Computed values

## InGaZnO4 in the amorphous phase, O atom (bonded to 4 Zn; 3.79 Å from the defect) at an O vacancy holding one H (charge +1; as H on metal; the missing O was bonded to 2 In and 2 Zn; nearest metals In at 2.0 Å, Zn at 2.2 Å, Zn at 2.2 Å, In at 2.6 Å and Zn at 3.2 Å)
r2SCAN results
remark: such values missed their lab check; a learned potential made the glass
quadrupole coupling C_Q of ¹⁷O: 3.27 MHz
field-gradient asymmetry η: 0.44